Computed values

formula; symmetry; functional; result; measured
ZnTa2O6; P42/mnm; OFR2; calculated electronic band gap 2.94 eV; ZnTa2O6 (Pbcn): band gap 4.36 eV
La₂Co₂GeSi; P4mm; DFT (r2SCAN); net magnetic moment μ 0.17 μ_B/atom; -